DFT results

1. the aqueous cleavage of the Si-N bond of Si(OH)3-NH2 (a cluster model of silicon nitride) by water (helped by H2SO4), 3 further explicit waters, etchant at 1 mol/L, its parts already together, associative path: ωB97M-V/C-PCM//B3LYP-D4 (remark: this method missed its lab check) G_rel of the reactant complex (RC) at 25 °C, with the infinitely separated reactants set to zero -16.4 kJ mol⁻¹, activation free energy from the separated reactants to the first transition state (Si–O bond formation) at 25 °C -20.9 kJ mol⁻¹, ΔG(INT1, adduct) at 25 °C relative to separated reactants -37.3 kJ mol⁻¹, Gibbs free energy change from the isolated reactants to the second transition state (hydrogen transfer) at 25 °C -14.2 kJ mol⁻¹, relative free energy at 25 °C of the adduct formed as the second intermediate, with the sum of the isolated reactants set to zero -24.8 kJ mol⁻¹, TS3 free energy vs. free reactants (H transfer with Si-N bond rupture, 25 °C) -13.4 kJ mol⁻¹
2. wet-etch step in which H2F3⁻(aq) cleaves the Si-Si bond of SiH3-SiH3 (cluster model of Si), 3 additional explicit water molecules, 1 M etchant, associative mechanism: ωB97M-V/SMD//B3LYP-D4 (remark: this method missed its lab check) G_rel of the reactant complex (RC) at 25 °C, with the infinitely separated reactants set to zero 28.1 kJ mol⁻¹, free energy of activation from the separated reactants to the first transition state at 25 °C (Si–F bond formation with 2 hydrogen transfers) 75.7 kJ mol⁻¹, Gibbs free energy change for forming the intermediate adduct from the separated reactants at 25 °C 62.5 kJ mol⁻¹, G(TS2) − G(separated reactants) for Si–Si breaking with 2 H transfers at 25 °C 89.8 kJ mol⁻¹, free energy of the product complex with respect to the isolated reactants at 25 °C -75.9 kJ mol⁻¹
3. reaction of aqueous HF with SiH(SiH3)2-H (a cluster model of silicon) that breaks the Si-H bond, 3 additional explicit water molecules, 1 M etchant, associative mechanism: LC-ωPBE-D3(BJ)/SMD//B3LYP-D4 (remark: this method missed its lab check) G_rel of the reactant complex (RC) at 25 °C, with the infinitely separated reactants set to zero 28.2 kJ mol⁻¹, free energy of activation from the separated reactants to the first transition state at 25 °C (Si–F bond formation with 2 hydrogen transfers) 89.0 kJ mol⁻¹, Gibbs free energy change for forming the intermediate adduct from the separated reactants at 25 °C 89.3 kJ mol⁻¹, free energy of the product complex with respect to the isolated reactants at 25 °C -24.6 kJ mol⁻¹
4. the aqueous cleavage of the Si-Si bond of SiH-Si under the dimer of a nine-atom cage cut from Si(100) and capped with H (a cluster model of silicon) by water, 3 further explicit waters, in pure water, direct path with no adduct: r2SCAN-D4/SMD//B3LYP-D4 (remark: this method missed its lab check) G_rel of the reactant complex (RC) at 25 °C, with the infinitely separated reactants set to zero 22.6 kJ mol⁻¹, Gibbs energy of the first transition state relative to the separated reactants (Si-O forms, Si-Si breaks and 2 H transfers, 25 °C) 124.1 kJ/mol, free energy at 25 °C of the bond-cleaved intermediate with a new group on the centre, relative to the isolated reactants 100.3 kJ mol⁻¹, G_rel of the 2nd TS (2 H transfers, T = 25 °C, zero at isolated reactants) 90.2 kJ mol⁻¹, free energy of the product complex with respect to the isolated reactants at 25 °C -29.4 kJ mol⁻¹